DFT results

We ran HSE06 ΔSCF on r2SCAN+rVV10 geometries on an O atom (in C2H5O; bonded to C, and to Hf of the surface; accepting an H bond from O) of reacted EtOH (split into C2H5O (on Hf) and H (on O)) on bare non-crystalline HfO₂ (coverage 0.84 × 10¹⁴ cm⁻²) (remark: its lab check passed, but had no case like this; one small patch, and a learned potential made the glass; other products may be lower) and found that its O 1s BE (vs. E_vac of the adsorbate-free surface, one-point calibration to experiment) is 536.36 eV and its E_B(O 1s) − E_B(substrate O 1s) is 0.74 eV. We ran ωB97M-V//r2SCAN+rVV10 on EtSH adsorbed on α-cristobalite SiO2(101) with 4.9 NH2 per nm² (0.61 intact molecules per nm²) (remark: not checked against measurements; the surface is metastable, as it has a lower form) and found that its ΔE_ads (negative means binding) is -0.55 eV. When H diffusion in bulk Mo is calculated with r²SCAN (remark: this method missed its lab check), the migration energy of the H interstitial is 0.17 eV. We ran r²SCAN on an O atom (neighbours Ga at 1.91 Å (which has 5 O), Ga at 1.96 Å (5 O), Ga at 1.99 Å (5 O); 2.78 Å from the defect) at interstitial H (charge -1; as H on metal; nearest metals Ga at 1.5 Å, Ga at 2.5 Å, Ga at 2.8 Å, Ga at 3.0 Å and Ga at 3.2 Å) in Ga₂O₃ with an amorphous structure (remark: such values missed their lab check; a learned potential made the glass; usually not the lowest form at this charge; includes a lasting rearrangement of the glass) and found that its ¹⁷O QCC (C_Q) is 3.87 MHz and its asymmetry parameter η of the electric field gradient tensor is 0.65. When the recoil ejection of F from the surface of surface obtained by adding 6.8 HF units per nm² to clean Si(100) with p(2×2) dimer buckling (kick along the outward normal to the F atom, which has 1 F-Si bond to the surface and is outermost, 1.18 nm² cell at 0 K, one trajectory after a recoil of 7.334 eV, the departing fragment being the kicked atoms with any ligands that hung on them, less any that have broken away) is calculated with r2SCAN molecular dynamics, the surface-normal kinetic energy of the escaping fragment at 6.5 fs is 5.65 eV, the surface-normal kinetic energy of the escaping fragment at 14.32 fs is 3.43 eV, the surface-normal kinetic energy of the escaping fragment at 23.31 fs is 1.84 eV and the surface-normal kinetic energy of the escaping fragment at 39.81 fs is 0.36 eV. When the reaction Al(C2H5)2(EtCp)* → Al(C2H5)(EtCp)* + C2H5* on Al/Ru-terminated RuAl(110) is calculated with optB88-vdW//rev-vdW-DF2 (remark: the same calculation in rev-vdW-DF2 missed its lab check; an adsorbate's ring lies on the surface, and has nearly left its metal), the energy barrier for the surface reaction from the adsorbed initial state is 0.08 eV. When N on O's site near the interface of SiO2 on the polar faces of GaN (2.0 Å into the amorphous SiO2 from interface 2, the N face, (000-1), of GaN against SiO2, at a site bonded to 1 Ga + 1 Si) is calculated with r²SCAN (remark: one site in one model; the same calculation in HSE06 missed its lab check), the U_eff (q = +1) is 0.57 eV and the U_eff (q = 0) is 0.79 eV. We ran harmonic transition-state theory on rev-vdW-DF2 on the reaction Hf(N(CH3)2)3(Cp)* + H* → Hf(N(CH3)2)2(Cp)* + HN(CH3)2* on Hf/N-terminated HfN(100) (remark: this method missed its lab check on barriers; a lower path, on which other bonds change too, may exist; only an estimate, as no saddle converged) and found that its log10 of the forward rate coefficient in s⁻¹ per surface site at 200 °C, for unit coverages of the reactants is -15.6, its log10 of the forward rate coefficient in s⁻¹ per surface site at 300 °C, for unit coverages of the reactants is -10.3, its log10 of the forward rate coefficient in s⁻¹ per surface site at 400 °C, for unit coverages of the reactants is -6.5 and its 300 °C reverse rate constant per site at unit coverages, log10(k/s⁻¹) is -14.6. When bcc W symmetric tilt Σ9 (114)/[11̄0] GB with Cu solute (lowest-energy site, one solute atom per 0.85 nm²) is calculated with r²SCAN, the shortest Cu-W distance from the solute is 2.55 Å, the Bader charge of solute Cu is -0.59 e and the Voronoi cell volume of the Cu solute is 14.7 Å³. We ran ωB97M-V/C-PCM//B3LYP-D4 on the aqueous cleavage of the Hf-O bond of Hf(OH)F2-OHf(OH)3 (a cluster model of HfO2) by HCl (3 further explicit waters, etchant at 1 mol/L, its parts already together, a path on which the metal first binds the new group) (remark: this method missed its lab check; includes the metal's uptake of water; the metal may hold too few waters; forms with a further bridge, which can be much lower, were left out) and found that its G(reactant complex) − G(separated reactants) at 25 °C is -159.5 kJ/mol, its G(TS1) − G(separated reactants) for Hf–Cl formation at 25 °C is -143.3 kJ/mol, its relative free energy of the pre-cleavage intermediate carrying a new non-aqua ligand on the metal (25 °C, sum of isolated reactants set to zero) is -218.9 kJ/mol, its Gibbs free energy of TS2 (Hf–O bond cleavage) relative to the separated reactants at 25 °C is -144.0 kJ/mol and its Gibbs free energy of the product complex relative to the separated reactants at 25 °C is -165.5 kJ/mol. We ran r2SCAN+rVV10 with HSE06 band edges on Ir on the Cd site (Ir_Cd) in wurtzite CdS (remark: spin-orbit coupling matters here, and is left out; less sure for a partly filled d or f shell; a charge may not be stable; an unsure finite-size correction) and found that its trap level E_t − E_v (3+/2+) is 0.05 eV and its trap depth E_c − E_t (3+/2+) is 2.18 eV. We ran HSE06 on r2SCAN geometries on a Ga atom (with a share of the trapped electrons; neighbours O at 1.86, 1.87 and 1.92 Å; nearest metal In at 2.64 Å; 1.7 Å from the defect) at an O vacancy (charge 0; the missing O was bonded to 1 In, 1 Ga and 1 Zn; nearest metals In at 1.3 Å, Ga at 1.7 Å, Zn at 3.2 Å, In at 3.4 Å and Zn at 3.5 Å) in amorphous In-Ga-Zn oxide (In:Ga:Zn = 1:2:1) (remark: such values missed their lab check; a learned potential made the glass; includes a lasting rearrangement of the glass) and found that its ⁷¹Ga C_Q is -13.9 MHz and its asymmetry parameter η of the electric field gradient tensor is 0.79. We ran transition-state theory on RPBE//r2SCAN+rVV10 on the reaction O-SiHCl2* + H2O → O-SiHCl(OH)* + HCl (co-reactant's ligand exchange; following O-H* + SiHCl3 → O-SiHCl2* + HCl; the grafted Si is bonded to one O of the surface) on hydroxylated α-Al₂O₃(0001) surface bearing 15.3 bridging OH per nm² (A_cell = 1.37 nm²) (remark: r2SCAN+rVV10 missed its lab check on barriers) and found that its log10 of the reaction rate per free site (s⁻¹) from the gas phase at 1 Torr and 100 °C is -4.3, its log10 of the reaction rate per free site (s⁻¹) from the gas phase at 1 Torr and 200 °C is -3.1, its log10 of the reaction rate per free site (s⁻¹) from the gas phase at 1 Torr and 300 °C is -2.2, its log10 of the reaction rate per free site (s⁻¹) from the gas phase at 1 Torr and 400 °C is -1.6, its log10 k for the surface reaction of the adsorbed reactant (k in s⁻¹, 100 °C) is 3.6 and its log10 k for the surface reaction of the adsorbed reactant (k in s⁻¹, 200 °C) is 5.4. We ran HSE06 on an Al–Ge defect pair (Al_Zr–Ge_Zr) in monoclinic ZrO₂ (most stable geometry for each charge state) (remark: not checked against measurements) and found that its relaxation volume ΔV_rel of the -1 charge state, Fermi energy at the valence band edge is -5.9 Å³, its relaxation volume ΔV_rel of the -1 charge state, Fermi energy at the conduction band edge is -5.3 Å³, its gradient of formation energy against tensile biaxial strain, (001) plane, charge -1, p-type limit (E_F at VBM) is 268 meV/% and its ∂E_form/∂ε for [100] uniaxial loading with free lateral relaxation, tensile strain positive, charge -1, Fermi energy at the VBM is 25 meV/%. When the reaction La-O + H2 → La-H + H-O of one molecule with one La-O bond in amorphous-phase La₂Si₂O₇ (via the lowest-energy TS located among the bonds studied) is calculated with PBE0-D3(BJ) on r2SCAN+rVV10 geometries (remark: barely checked against measurements; a learned potential made the glass; probably about 0.2 eV too low, to judge by coupled cluster on molecules; the search is unsure in glasses with a metal; the attacked bond doesn't fully break; includes the molecule's move from another atom, where it may react more easily), the E_TS − E(lowest state of the molecule beside the bond) is 0.35 eV. When the reaction Ge-O + HBr → Ge-Br + H-O of one molecule with one Ge-O bond in amorphous GeO2 (at one 1.74 Å bond picked for a low product, with the attacked Ge bonded to 4 O, and the leaving O to 2 Ge at an angle of 136° to the bond) is calculated with r2SCAN+rVV10 (remark: this method missed its lab check on reaction energies; a learned potential made the glass; the attacked bond doesn't fully break), the energy of the product minus that of the free molecule plus the empty glass is -1.12 eV. We ran HSE06 on Mn on the Ti site (Mn_Ti) in tetragonal SrTiO₃ (I4/mcm) (charge -1, spin 2, about C1 symmetry, nucleus: Ti with 6 O at 1.80 to 2.05 Å, 3.89 Å from the atom with the most spin) (remark: hardly checked against measurements for such a metal; some of the distortion may be the host's own) and found that its isotropic hyperfine parameter a for ⁴⁷Ti is -0.87 MHz and its A_dip(⁴⁷Ti) (A∥ = A_iso + 2A_dip) is -0.20 MHz. When Bi on the Mo site (Bi_Mo) in alpha-MoTe₂ is calculated with r2SCAN+rVV10, the Q_Bader(Bi), q = -2 is 0.69 e. We ran RPBE//rev-vdW-DF2 on the reaction Ir(acac)(CO)2* → Ir(acac)(CO)* + CO* on Ir(211) precovered with 7.7 CO per nm² (1.82 nm² cell, acac: acetylacetonate) and found that its transition-state energy referenced to the vapour-phase reactant is 2.07 eV and its E_TS(covered) − E_TS(clean), both relative to the gas phase is 4.06 eV. When an ordered monolayer of the thiol C8H18S (R-SH → RS* + ½ H2, R = octyl) on clean β-Mo₂N(001) (coverage 5.54 molecules nm⁻², 1 per surface cell) is calculated with rev-vdW-DF2 (remark: not checked against measurements; r2SCAN+rVV10's magnetism here may be an artefact; the uncoated surface has a lower, rebuilt form), the reaction energy per molecule relative to the uncoated surface and gas-phase molecules (negative = favorable) is -2.57 eV and the grafting energy per unit area from the vapour onto the ungrafted surface (negative = favourable) is -14.2 eV/nm². We ran B2GP-PLYP-D3(BJ)//ωB97X-D3(BJ) on the gas-phase dissociative ionization e⁻ + B(NH2)(NHtBu)2 → B(NHtBu)2 + NH2⁺ + 2 e⁻ (remark: not checked against measurements) and found that its thermochemical onset at 0 K is 16.18 eV. We ran LAK on r2SCAN geometries on a Ga atom (neighbours O at 1.84, 1.85 and 1.85 Å; H at 1.56 Å; nearest metal Ga at 2.96 Å; 1.56 Å from the defect) at interstitial H (charge -1; as H on metal; nearest metals Ga at 1.6 Å, Zn at 1.8 Å, Ga at 3.1 Å, In at 3.2 Å and Ga at 3.3 Å) in a-InGaZnO (In:Ga:Zn = 1:3:2) (remark: such values missed their lab check; a learned potential made the glass; usually not the lowest form at this charge; the sign means little, as η is near 1) and found that its ⁷¹Ga C_Q is 22.1 MHz and its asymmetry parameter η of the electric field gradient tensor is 0.91. When CNH* dissociation to CN* + H* on the NiSi(111) surface exposing both Ni and Si is calculated with harmonic transition-state theory on r2SCAN+rVV10//rev-vdW-DF2 (remark: the same calculation in rev-vdW-DF2 missed its lab check on barriers), the 300 °C reverse rate constant per site at unit coverages, log10(k/s⁻¹) is 0.4. We ran HISS on interstitial H in amorphous In2O3 (in cells of 150 atoms) (150-atom supercell, sample 1, E_F at the CBM, referenced to ½H₂) (remark: a learned potential made the glass; the activation energy is too high, to judge by measurements on In-Ga-Zn oxides) and found that its E_f + E_m (lowest formation energy, long-range migration barrier), q = +1 is -0.15 eV. We ran r2SCAN+rVV10//rev-vdW-DF2 on a layer of adsorbed NH on aluminum-terminated Ni₂Al₃ (101̄1) (slab cell with a surface area of 1.21 nm²) (remark: not checked against measurements) and found that its average formation energy per adsorbate at a coverage of 0.8 nm⁻², relative to gas-phase NH₃ and H₂ is -1.33 eV, its average formation energy per adsorbate at a coverage of 2.5 nm⁻², relative to gas-phase NH₃ and H₂ is -1.35 eV and its average formation energy per adsorbate at a coverage of 4.1 nm⁻², relative to gas-phase NH₃ and H₂ is -1.34 eV. We ran r2SCAN+rVV10 on the etch step (*C)3SiF + F(g) → (*C)2SiF2 + *C• (F• breaking the Si-C back bond, from the Si side) on (0001) face of 4H-SiC with a monolayer of F, one on each top Si atom (0.98 nm² slab cell) (remark: on the hexagonally stacked one of this polytype's two terraces) and found that its Bader charge of the reacting C at the TS is -2.89 e, its Bader charge of the reacting Si at the TS is 3.04 e and its Bader charge of the reacting F at the TS is -0.29 e. When perovskite CaTiO₃:Ba,Zr (2 Ba_Ca + 2 Zr_Ti per 8 f.u.) (one special quasirandom structure, stress-free) is calculated with LDA (remark: not checked against measurements; the perovskite cell's tilts and polarity may come from its cation order), the ΔE vs. 0.75 CaTiO₃ (perovskite) + 0.25 BaZrO₃ (perovskite) is 202.7 meV per formula unit. We ran DD-PBE0 on HSE06 geometries on a Zr–vacancy defect pair (Zr_Al–V_Al) in AlN (charge -1, spin 1/2, about C1 symmetry, nucleus: Al with 4 N at 1.88 to 1.90 Å, 4.6 Å from the atom with the most spin) and found that its ²⁷Al C_Q is 2.28 MHz and its ∫(ρ↑ − ρ↓) dV over the atom's Voronoi cell is 0.004 electrons. We ran r2SCAN with a full core hole on an O atom (neighbours Ga at 1.91 Å (which has 4 O), Zn at 2.02 Å (4 O), Zn at 2.15 Å (4 O), In at 2.18 Å (5 O); 2.38 Å from the defect) at an O vacancy (charge +2; the missing O was bonded to 1 In, 1 Ga and 2 Zn; nearest metals Ga at 2.1 Å, Zn at 2.4 Å, In at 2.6 Å, Zn at 2.8 Å and In at 3.1 Å) in a-InGaZnO (In:Ga:Zn = 2:1:2) (remark: such values missed their lab check; a learned potential made the glass; includes a lasting rearrangement of the glass) and found that its O K-edge absorption onset shift relative to the same atom without the defect is 0.36 eV and its O K-edge XAS centroid shift vs. the same atom in the defect-free structure is -0.11 eV. We ran ωB97M-V/SMD//B3LYP-D4 on the aqueous cleavage of the Si-N bond of SiF3-NHSi(CH3)3 (a cluster model of SiCN) by water (3 further explicit waters, in pure water, associative path) (remark: this method missed its lab check) and found that its electronic energy of INT3 (adduct) relative to the separated reactants is -82.4 kJ/mol and its electronic energy of the product complex relative to the isolated reactants is -123.0 kJ/mol. When the reaction P=O + H2 → P(H)-OH of one molecule with one P=O bond in BPSG dielectric containing three boron and two phosphorus atoms per 14 silicon atoms (represented by Si₂₈B₆P₄O₇₅) (attack on P at one representative 1.45 Å double bond whose O is attached to 1 P, with P–O distances of 1.45, 1.56, 1.56 and 1.58 Å around the attacked atom) is calculated with PBE0-D3(BJ) on r2SCAN+rVV10 geometries (remark: the same calculation in r2SCAN+rVV10 missed its lab check on reaction energies; the glass is a bond-switching model), the energy of the product minus that of the free molecule plus the empty glass is 0.64 eV. When an O vacancy with 2 H atoms added near the interface between Si₄O₅N₂ and Si(001) (0.3 angstroms inside the Si₄O₅N₂ (amorphous) from interface 1) is calculated with HSE06 (remark: one site in one model; one charge is only metastable; the passivant doesn't stay bonded at the defect; its depth differs with its charge; this method missed its lab check), the Fermi energy relative to the Si VBM at which charge states +2 and +1 are equally stable is -0.44 eV.